Simulation summary

With rSCAN, we obtain for HfSiC2 (P3m1) (uniaxial [1-100] strain of +3%) an average electron effective mass of 0.34 m_0. With PBEsol+D3(BJ), we obtain for CaBe2P2 (P-3m1) an average electron effective mass of 0.42 m_0. Calculations on MgAl2O4 spinel (Fd-3m) (uniaxial [001] strain of -3%) with PBEsol yield an average electron effective mass of 0.38 m_0. With MS2, we obtain for zinc-blende BeSe an average electron effective mass of 0.35 m_0. With RPBE, we obtain for cubic KTaO3 an average electron effective mass of 0.41 m_0. In experiments on it, the electron mass is 0.8 m_e (perovskite, density-of-states, Seebeck coefficient). With r2SCAN+D3(BJ), we obtain for cubic K3Bi (Fm-3m) (on the lattice of K3Sb) an average electron effective mass of 0.12 m_0. With LDA+SOC, we obtain for InBPSb (R3m) (remark: doubtful: the gap is so narrow that the bands may be inverted) an average electron effective mass of 0.33 m_0. With PBEsol, we obtain for GaBAs2 (R3m) (remark: doubtful: the gap is so narrow that the bands may be inverted) an average electron effective mass of 0.33 m_0. With AM05, we obtain for GaBNP (P3m1) an average electron effective mass of 0.24 m_0. Calculations on Li2CN2 (I4/mmm) (-1.5% (001) biaxial strain) with r2SCAN yield an average electron effective mass of 0.70 m_0. With LDA, we obtain for Li2ZrN2 (P-3m1) (+0.8% biaxial strain in the (0001) plane) an average electron effective mass of 0.73 m_0. Calculations on SnO2 (P-3m1) with r2SCAN+D3(BJ) yield an average electron effective mass of 0.30 m_0. Measurements on SnO2 (P42/mnm) find an electron mass of 0.3 m_e (density-of-states).